## cubic Ni in Fm-3m, no. 225
DFT (LDA) results
bulk modulus: 256 GPa
experiment: bulk modulus 190 GPa (adiabatic)

## orthorhombic TiZrHf₂O₈ in Amm2, no. 38
r²SCANh results
calculated band gap: 3.96 eV